[HSE06-D3(BJ)//r2SCAN+rVV10] amorphous SiO₂ film surface with an areal OH density of 4.1/nm², reaction [C7H5O2]* + HfCl4 → Cl* + [C7H5O2]HfCl3 at a full inhibitor layer of benzoic acid (bound by PhCOOH + OH* → C7H5O2* + H2O; 3.4 per nm²), less one molecule per cell,, 1.45 nm² of surface per supercell (remark: not checked against measurements; one patch of a glass that a learned potential made; the slab has a lower form): ΔE_rxn (separated reactants → separated products) = 0.53 eV
[rev-vdW-DF2//r2SCAN+rVV10] amorphous HfO₂ film surface with an areal OH density of 6.7/nm², reaction O-H* + Ge2H6 → O-GeH3* + GeH4, 1.19 nm² of surface per supercell (remark: not checked against measurements; one patch of a glass that a learned potential made): final-state energy with products adsorbed, relative to reactants at infinite separation = -0.26 eV, ΔE_rxn (separated reactants → separated products) = 0.09 eV, by-product desorption energy = 0.34 eV
[RPBE//r2SCAN+rVV10] TiN(111) surface with a full O monolayer at bulk-continuation N sites, one in three O present as O-H, reaction Mo(PhEt)2 → Mo(PhEt)* + PhEt (Mo(PhEt)2 = bis(ethylbenzene)molybdenum), 1.62 nm² of surface per supercell (remark: not checked against measurements): ΔE_rxn (separated reactants → separated products) = 0.94 eV
[optB88-vdW//r2SCAN+rVV10] bare (100) face of copper, reaction Ru(EtCp)2 → C14H17Ru* + H* (by C-H scission; Ru(EtCp)2 = bis(ethylcyclopentadienyl)ruthenium) at a full inhibitor layer of butanethiol (bound by BuSH → C4H9S* + ½ H2; 5.9 per nm²), less one molecule per cell,, 1.01 nm² of surface per supercell (remark: not checked against measurements; a surface atom is drawn up, over an unknown barrier; the reference layer relaxed to a lower form): final-state energy with products adsorbed, relative to reactants at infinite separation = 0.61 eV